Task: estimate the DFT (r2SCAN) result for a neutral Hf_{Y} center in tetragonal Y2HfN3 (space group I4/mmm, tetragonal) (30-atom cell).
Answer: density of states within about 0.4 eV of the Fermi energy 0.192 states/eV per atom

Q: What does DFT (r2SCAN) give for orthorhombic Ac4CoCl5(100) (space group Immm, orthorhombic) (6.0 Å film)?
A: The density of states within about 0.2 eV of the Fermi energy is 0.151 states/eV per atom.